Computed values

Calculations on a surface O atom (bonded to H and 3 Hf; 3.3 Å below the adsorbate-free surface's top heavy atom) beside reacted HCl (split into Cl (on Hf) and H (on O)) on amorphous HfO2 with 6.7 F per nm² (coverage 0.84 per nm²) with PBEsol ΔSCF on r²SCAN+rVV10 geometries (remark: its lab check passed, but had no case like this; one small patch, and a learned potential made the glass; the surface is metastable, as it has a lower form; other products may be lower) yield an O 1s BE (vs. E_vac of the adsorbate-free surface, one-point calibration to experiment) of 537.98 eV and an O 1s BE shift from the substrate signal of 2.20 eV.